Ca$_2$Ni$_3$AgSb$_4$ (P$\bar{4}$m2) by r2SCAN meta-GGA → mean Bader basin volume V$_{Bader}$ of Ca 14.6 Å3, mean Bader basin volume V$_{Bader}$ of Ni 16.6 Å3, mean Bader basin volume V$_{Bader}$ of Ag 20.8 Å3, mean Bader basin volume V$_{Bader}$ of Sb 27.2 Å3
SrCuAu (P$\bar{6}$m2) by r2SCAN meta-GGA → intraband plasma frequency 5.09 eV, root-mean-square Fermi velocity 8.41 ×10⁵ m/s, ρλ 16.5 ×10⁻¹⁶ Ω m², lowest free-carrier plasma energy 4.06 eV, largest principal value of ω$_p$ 5.54 eV, electrical resistivity times electron mean free path (ρ·λ) for transport along the best axis 14.4 ×10⁻¹⁶ Ω m²
K4Sm3TbTe8 (R-3m) by r²SCAN+rVV10 shifted to the HSE06 gap → static refractive index n(0) 2.52, electronic dielectric constant 6.34, index of refraction n for 589 nm light 2.86, optical birefringence (λ → ∞) 0.185, birefringence at 589 nm 0.350, photon energy at which the direct absorption coefficient reaches 1 μm⁻¹ 2.70 eV
K2Cd(SeO4)2·2H2O (P-1) by r2SCAN meta-GGA → Pugh ratio (K/G) 2.38, longitudinal sound velocity 3.97 km s⁻¹, transverse wave speed c$_T$ 2.06 km s⁻¹, average elastic wave velocity v$_m$ 2.30 km s⁻¹, Debye temperature 291 K, theoretical minimum κ$_L$ 0.81 W/mK
NaLiSnF$_6$ (P$\bar{3}$1c) by r2SCAN meta-GGA → electronic band gap at the r2SCAN level without SOC 6.44 eV
DyNiAl (P-62m) by r2SCAN meta-GGA → position of the reflectivity dip 720 nm, minimum reflectance of the dip 49 %
CaGa$_2$SiO$_6$ (C2/c) by r2SCAN meta-GGA → enthalpy of formation -2.62 eV atom⁻¹
ScRhPdSb (F$\bar{4}$3m) by r2SCAN meta-GGA → shear modulus G 20.6 GPa, Young's modulus of elasticity 59.1 GPa, Poisson's coefficient ν 0.43, ρ 9.14 g/cm3, bulk modulus B 147 GPa, universal anisotropy index (5G_V/G$_R$ + K$_V$/K$_R$ − 6) 18
Fr3YbF6 (R-3m) by r²SCAN shifted to the HSE06 gap → photon energy at which the direct absorption coefficient reaches 1 μm⁻¹ 8.82 eV, calculated offset of the absorption onset above the band gap 2.21 eV, photon energy at which the direct absorption coefficient reaches 10 μm⁻¹ 12.50 eV, α$_{dir}$(589 nm) 0.00 per μm, ideal solar conversion efficiency of a 0.5 micron thick PV cell without phonon-assisted absorption 0.0 %
CoSO$_4$ (F$\bar{4}$3m) by r²SCAN+U → enthalpy of formation -1.42 eV atom⁻¹; vs experimental value: CoSO4 (phase not stated): formation enthalpy = -205.5 kcal/mol (298 K)
NbVO$_4$ (P2$_1$/c) by r²SCAN+U → mean Bader basin volume V$_{Bader}$ of Nb 8.8 Å3, mean Bader basin volume V$_{Bader}$ of V 8.0 Å3, mean Bader basin volume V$_{Bader}$ of O 12.5 Å3
stannite Cu$_2$HgSnSe$_4$ (I$\bar{4}$2m) by r2SCAN meta-GGA → Pugh ratio (K/G) 2.79, longitudinal sound velocity 3.72 km s⁻¹, transverse wave speed c$_T$ 1.83 km s⁻¹, average elastic wave velocity v$_m$ 2.06 km s⁻¹, Debye temperature 210 K, theoretical minimum κ$_L$ 0.48 W/mK
K2HfF6 (C2/c) by r2SCAN meta-GGA → atomization energy per atom with SOC 5.15 eV atom⁻¹
Pt$_2$Cu$_3$ (R$\bar{3}$m) by r2SCAN meta-GGA → N(E$_F$) including spin-orbit coupling 0.37 per eV per atom, atomization energy per atom with SOC 4.53 eV atom⁻¹
L12 Pd$_3$Cu by r2SCAN meta-GGA → Pd 4d PDOS per atom integrated over occupied states 9.3, occupied Pd 4d band centre relative to E$_F$ -2.68 eV, Cu 3d PDOS per atom integrated over occupied states 9.8, occupied Cu 3d band centre relative to E$_F$ -2.07 eV
Ba$_6$PdAg$_2$N (P2$_1$/c) by r2SCAN meta-GGA → V/N 37.0 Å³ per atom
AuNp(PO$_4$)$_2$ (P$\bar{1}$) by r²SCAN shifted to the HSE06 gap → static refractive index n(0) 2.03, electronic dielectric constant 4.12, index of refraction n for 589 nm light 2.05, optical birefringence (λ → ∞) 0.334, birefringence at 589 nm 0.652, photon energy at which the direct absorption coefficient reaches 1 μm⁻¹ 1.41 eV
ordered CsHg$_{0.5}$Zn$_{1.5}$F$_6$ (C2/m) by r2SCAN meta-GGA → mean Bader basin volume V$_{Bader}$ of Cs 37.8 Å3, mean Bader basin volume V$_{Bader}$ of Hg 15.8 Å3, mean Bader basin volume V$_{Bader}$ of Zn 7.8 Å3, mean Bader basin volume V$_{Bader}$ of F 14.8 Å3
Cs$_2$TlInI$_6$ (R$\bar{3}$) by r²SCAN+rVV10 → normalized first moment of the occupied In 5s projected density of states about the VBM -5.78 eV, In 5p PDOS per atom integrated over occupied states 1.7, I 5p PDOS per atom integrated over occupied states 5.4, normalized first moment of the occupied I 5p projected density of states about the VBM -1.44 eV
Pt$_2$Te$_3$ (R$\bar{3}$c) by HSE06 hybrid DFT → calculated band gap 0.00 eV
Y$_2$ScSnC (P4/mmm), Mössbauer signal from 119Sn nuclei by r2SCAN meta-GGA → δ(Sn) relative to CaSnO$_3$ or SnO$_2$ 1.65 mm/s, quadrupole splitting (QS) at the Sn site 0.52 mm/s, V$_{zz}$ at the Sn nucleus -6.22 ×10²¹ V/m², tin electric field gradient (EFG) asymmetry parameter 0.00
BaCd$_2$Sb$_2$ (P$\bar{3}$m1) by r²SCAN+rVV10 → CBM effective mass 0.12 m_e
BiAlO$_3$ (Pmc2$_1$) by r2SCAN meta-GGA → V$_{zz}$ at the Bi nucleus -35.0 ×10²¹ V/m², bismuth electric field gradient (EFG) asymmetry parameter 0.53, abs(C$_Q$) for Bi 357 MHz, highest NQR transition frequency for Bi 58.2 MHz, V$_{zz}$ at the Al nucleus 1.30 ×10²¹ V/m², aluminum electric field gradient (EFG) asymmetry parameter 0.05
Rb₃Ag₂UCl₉ (C2/m) by r²SCAN+U → CBM effective mass 6.10 m_e
Y$_3$RhPt$_2$ZnIn$_2$ (Amm2) by r2SCAN meta-GGA → orbital-resolved DOS at E$_F$ for Y 4d (eV⁻¹ per Y atom) 0.91, orbital-resolved DOS at E$_F$ for Rh 4d (eV⁻¹ per Rh atom) 0.53, orbital-resolved DOS at E$_F$ for Pt 5d (eV⁻¹ per Pt atom) 0.18, orbital-resolved DOS at E$_F$ for Zn 3d (eV⁻¹ per Zn atom) 0.011, orbital-resolved DOS at E$_F$ for In 5s (eV⁻¹ per In atom) 0.045, orbital-resolved DOS at E$_F$ for In 5p (eV⁻¹ per In atom) 0.64
CsAgUTe3 (Cmcm) by r²SCAN+rVV10 → V$_{zz}$ at the Cs nucleus 3.88 ×10²¹ V/m², cesium electric field gradient (EFG) asymmetry parameter 0.19, abs(C$_Q$) for Cs 0.322 MHz, highest NQR transition frequency for Cs 0.069 MHz, V$_{zz}$ at the Ag nucleus -1.71 ×10²¹ V/m², silver electric field gradient (EFG) asymmetry parameter 0.57
CuAu$_2$AlTe$_4$ (I$\bar{4}$2m) by r²SCAN+rVV10 → elastic constant C$_{11}$ 67.7 GPa, elastic constant C$_{12}$ 58.0 GPa, elastic constant C$_{13}$ 57.4 GPa, elastic constant C$_{33}$ 84.2 GPa, elastic constant C$_{44}$ 20.9 GPa, elastic constant C$_{66}$ 19.6 GPa
Gd(SO$_4$)Cl (P2$_1$/c) by r2SCAN meta-GGA → average partial charge on gadolinium by Bader partitioning 2.29 e, average partial charge on sulfur by Bader partitioning 4.13 e, average partial charge on chlorine by Bader partitioning -0.73 e, average partial charge on oxygen by Bader partitioning -1.43 e
V$_3$Co$_5$ (Cmmm) by r2SCAN meta-GGA → V 3d PDOS per atom integrated over occupied states 4.0, occupied V 3d band centre relative to E$_F$ -2.50 eV, Co 3d PDOS per atom integrated over occupied states 7.8, occupied Co 3d band centre relative to E$_F$ -2.63 eV
YCoZn$_2$ (Cmcm) by r2SCAN meta-GGA → V$_{zz}$ at the Y nucleus 4.00 ×10²¹ V/m², yttrium electric field gradient (EFG) asymmetry parameter 0.45, V$_{zz}$ at the Co nucleus 2.35 ×10²¹ V/m², cobalt electric field gradient (EFG) asymmetry parameter 0.86, abs(C$_Q$) for Co 23.8 MHz, highest NQR transition frequency for Co 4.70 MHz
AgCu$_2$SiF$_8$ (P$\bar{1}$) by r2SCAN meta-GGA → elastic constant C$_{24}$ 15.7 GPa, elastic constant C$_{25}$ 2.8 GPa, elastic constant C$_{26}$ -2.0 GPa, elastic constant C$_{34}$ 13.8 GPa, elastic constant C$_{35}$ -3.8 GPa, elastic constant C$_{36}$ -7.3 GPa
Sc$_3$NbNi$_8$ (R3m) by r2SCAN meta-GGA → V$_{zz}$ at the Nb nucleus 0.38 ×10²¹ V/m², niobium electric field gradient (EFG) asymmetry parameter 0.00, abs(C$_Q$) for Nb 2.93 MHz, highest NQR transition frequency for Nb 0.489 MHz